compound & functional & remark & harmonic heat capacity (100 K) [J/(g K)] & harmonic heat capacity (150 K) [J/(g K)] & harmonic heat capacity (200 K) [J/(g K)] & harmonic heat capacity (250 K) [J/(g K)] & harmonic heat capacity (300 K) [J/(g K)] & harmonic heat capacity (400 K) [J/(g K)] \\
\hline
amorphous Ge29Sb18Se53 & r²SCAN+rVV10 & a learned potential made the glass & 0.212 & 0.249 & 0.267 & 0.276 & 0.281 & 0.287 \\